Calculations on the Sn2Al3RhSc3 (10-10) surface [P-62m] (12.0 Å film) with PBEsol yield a near-Fermi-level density of states (DOS, window half-width ≈ 0.2 eV) of 0.548 states/eV per atom.
With HSE06, we obtain for a Ge substitutional on Sb (Ge_Sb) in ullmannite-type IrSbSe [P213] (1 in 8) a calculated largest spacing between adjacent energy levels near the Fermi level of 1.826 eV and a calculated E_LUMO − E_HOMO of 0.000 eV.
With r2SCAN, we obtain for the Ge6SiC (010) surface [Cm] (5.6 Å film) a near-Fermi-level density of states (DOS, window half-width ≈ 0.2 eV) of 0.290 states/eV per atom.
With LDA, we obtain for the In5Ag (110) surface [P4/mmm] (9.2 Å film) an electron work function of 4.23 eV.
Calculations on the neutral Si vacancy (V_Si) (site 7 of 7) in GeSi7 [Pmn21] (32-atom cell, Si-rich) with r2SCAN yield a formation energy E_f of 3.20 eV.
Calculations on In3Al5Sb4As4 [Cm] with r2SCAN yield a volume per atom of 28.8 Å3/atom.
Calculations on Sn substituting for Al (next to 8 Al, 2 Cu and 2 Ti) in TiAgCuAl9 [P4mm] (1 in 36) with HSE12s yield a near-Fermi-level density of states (DOS, window half-width ≈ 0.4 eV) of 0.314 states/eV per atom.
With rev-vdW-DF2, we obtain for the CaSe2O5 (001) surface [C2/c] (13.4 Å film) an ionization potential of 6.65 eV.